At the r2SCAN level, TiW4 in I4/m shows a theoretical bandgap energy of 0.0 eV.
According to BEEF-vdW, Sb substituting for Te in KNaCu2Te2 in P-3m1 (1 in 8) (remark: doubtful) has a theoretical widest band gap in the vicinity of the Fermi level of 0.385 eV.
At the SCAN+rVV10 level, the (101) surface of Rb2TeCl2Br4 in I4/m (12.2 Å film) shows an electron affinity of 3.9 eV.
At the PBEsol level, the (110) surface of ZrTa3Ga2 in Fmm2 (6.7 Å film) shows a surface energy γ of 2.4 J/m2.
At the r2SCAN+rVV10 level, LaNi2GeN in C2/c shows a density of states within about 0.4 eV of the Fermi energy of 0.619 states/eV per atom.
At the BEEF-vdW level, Cu2PdGeSe4 in I-42m shows a density of states within about 0.4 eV of the Fermi energy of 0.573 states/eV per atom.
According to PBEsol, the (0001) surface of VIr3 in P63/mmc (8.6 Å film) has a work function Φ of 5.5 eV.
According to HSE06+D3, a sheet of HgTeCl in P-1 (4 layers) has an electron affinity of 4.3 eV.
At the PBEsol level, delafossite SmCuO2 shows a theoretical bandgap energy of 0.0 eV.
At the SG4 level, neutral v_Nb (site 2 of 7) in TaNb7As2P6 in Cm (32-atom simulation cell, with respect to the elemental phases) (remark: doubtful: it includes the strain energy of another functional's geometry) shows an E_form of 4.8 eV.
At the N12 level, La3Co3Sb in P63/m shows a density of states within about 0.4 eV of the Fermi energy of 1.404 states/eV per atom, a spin polarisation in the vicinity of the Fermi level of -22.43 % and a largest on-site spin moment of 0.503 Bohr magnetons.
According to HSE06, the CoNi5(1 0 1) surface in P4/mmm (7.1 Å thick layer) (remark: doubtful: the cells may be in different spin or electronic states, so their differences needn't come from the stated change) has a density of states within about 0.2 eV of the Fermi energy of 0.260 states/eV per atom, a spin polarisation in the vicinity of the Fermi level of -13.81 % and a largest on-site spin moment of 2.162 Bohr magnetons.
At the HSE06 level, neutral v_Al in D019 Ni3Al (24-atom host supercell) shows a density of states within about 0.4 eV of the Fermi energy of 0.325 states/eV per atom, a spin polarisation in the vicinity of the Fermi level of -15.05 %, a net spin magnetization integrated over the cell of 11.2 Bohr magnetons and a largest on-site spin moment of 0.901 Bohr magnetons.
According to MACE-MPA-0 (machine-learned potential), MnRh5In4 in P4/mmm has a c44 of 81.02 GPa, a Poisson's ratio (Voigt–Reuss–Hill average) of 0.338, a longitudinal wave velocity of the polycrystalline aggregate of 4.630 km s⁻¹, a polycrystalline transverse sound velocity of 2.293 km s⁻¹ and a θ_D from elastic constants of 301.4 K.
At the HSE06 level, WNiP in P-62m shows a density of states within about 0.4 eV of the Fermi energy of 0.438 states/eV per atom.
At the HISS level, a slab cut parallel to the (100) plane of Co3PtNi2 (thickness: approx. 11 Å, indexing: ordered cell) shows a density of states within about 0.2 eV of the Fermi energy of 0.297 states/eV per atom, a spin polarisation in the vicinity of the Fermi level of -22.26 % and a largest on-site spin moment of 2.233 Bohr magnetons.